DFT results

Formula, Case, Method, Remark, Quadrupole coupling C_Q of ¹⁷O [MHz]
non-crystalline InGaZnO4 formed by cooling at 270 kelvin per picosecond, "O atom (bonded to 2 In and 1 Zn; 3.04 Å from the defect) at an O vacancy (charge 0; the missing O was bonded to 2 In and 2 Zn; nearest metals Zn at 1.7 Å, In at 1.9 Å, In at 2.1 Å, Zn at 2.6 Å and Zn at 3.2 Å)", HSE06 on r²SCAN geometries, such values missed their lab check; a learned potential made the glass, 4.54